{"compound": "SnSi3CGe3", "space_group": "Amm2", "system": "(010) surface, 8.2 Å film", "method": "PBEsol", "density of states within about 0.2 eV of the Fermi level [states/eV per atom]": 0.383}
{"compound": "Ni7In3", "space_group": "C2/m", "method": "r2SCAN+rVV10", "density of states within about 0.2 eV of the Fermi level [states/eV per atom]": 0.750}
{"compound": "BaCu2Al(10-10) slab", "space_group": "P6_3/mmc", "system": "7.4 Å thick", "method": "HSEsol", "density of states within about 0.2 eV of the Fermi level [states/eV per atom]": 0.446}
{"compound": "Sc6As2S", "space_group": "C2/m", "system": "(010) surface, 3.7 Å film", "method": "HSE06", "density of states within about 0.2 eV of the Fermi level [states/eV per atom]": 0.759}
{"compound": "NbPt4Pd2", "space_group": "C2/m", "method": "PBEsol", "density of states within about 0.2 eV of the Fermi level [states/eV per atom]": 0.764, "shear modulus (Hill average) [GPa]": 94.71, "Young's modulus (Hill average) [GPa]": 253.5, "Poisson's ratio (Hill average)": 0.338, "longitudinal speed of sound in a polycrystal [km/s]": 4.761, "transverse speed of sound in a polycrystal [km/s]": 2.353}
{"compound": "LaNiSi2", "space_group": "R-3m", "method": "AM05", "density of states within about 0.2 eV of the Fermi level [states/eV per atom]": 0.404, "mean Fermi velocity [10⁵ m/s]": 5.397}
{"compound": "SrIn5", "space_group": "P6/mmm", "method": "HSE06", "density of states within about 0.2 eV of the Fermi level [states/eV per atom]": 0.436}
{"compound": "In4GaTe5", "space_group": "Immm", "system": "(100) surface, 8.6 Å film", "method": "PBEsol", "remark": "doubtful: this method may have relaxed the cell to another structure than the given one", "density of states within about 0.2 eV of the Fermi level [states/eV per atom]": 0.468}
{"compound": "WMo2Si6(001) slab", "space_group": "Fmmm", "system": "13.6 Å thick", "method": "rev-vdW-DF2", "density of states within about 0.2 eV of the Fermi level [states/eV per atom]": 0.359}
{"compound": "CuAl8", "system": "(100)-oriented slab, thickness ≈ 8 Å, indexed as {110} in the underlying cubic cell", "method": "PBEsol", "density of states within about 0.2 eV of the Fermi level [states/eV per atom]": 0.367}
{"compound": "Y3RhGa3Si2", "space_group": "P-62m", "method": "r2SCAN-L", "density of states within about 0.2 eV of the Fermi level [states/eV per atom]": 0.248}
{"compound": "Nb3B4(100) slab", "space_group": "Immm", "system": "6.3 Å thick", "method": "r2SCAN", "density of states within about 0.2 eV of the Fermi level [states/eV per atom]": 0.374}